Ir(cyclo[CCHCHCHCH])(C2H4)2 adsorbed on Ir(211) by rev-vdW-DF2 (remark: this method missed its lab check) → E_form (ref. Ir(s), CH4(g), H2(g)) 5.91 eV